NaPr2RuO6 [P21/c] / DFT (r2SCAN) / formation energy -2.60 eV/atom